First-principles data

Pt$_5$NiTe$_{12}$ in C2/m | hybrid DFT (HSE06) | computed band gap: 0.00 eV
MoPaY$_2$O$_8$ in Cmmm | DFT (r2SCAN) | computed band gap: 0.91 eV
Bi3OBr7 in P3m1 | hybrid DFT (HSE06) | computed band gap: 2.75 eV
C11H14O5 in P21 | hybrid DFT (HSE06) | computed band gap: 4.67 eV